First-principles data

## Ca2RuZn6 [P-3m1, #164], (0001) face, film 17.4 angstroms in thickness
PBEsol results
surface energy: 0.9 J/m2